Calculated properties

HSE run on La5P4As in Immm, (001) surface, 10.6 Å film finished: work function φ = 3.30 eV
r²SCAN run on HgSe2Zn in P1, V_Zn^0 defect (site 1 of 2), 32 atoms per supercell finished: avg. 1NN radial relaxation around the defect (+ outward, − inward) = -0.119 Å, maximum host-atom displacement = 0.229 Å
HSE run on HfMgZn, (100) slab, ~8 Å thick, outermost Mg replaced by Ca finished: work function φ = 3.27 eV
GAM run on Cd2S3Zn (010) surface in Pmn2_1, 12.1 Å thick layer finished: ionisation energy = 6.00 eV